DFT results

The C-vacancy pair (C_{Al}–V_{O}) in sapphire (Al2O3) (charge +1, atom: Al with 5 O at 1.81 to 1.94 Å, 2.0 Å from the defect) was studied in DFT-r2SCAN, where its Al Bader charge q (ground state) equals 2.48 e and its change in Al Bader charge relative to the perfect crystal equals -0.03 e.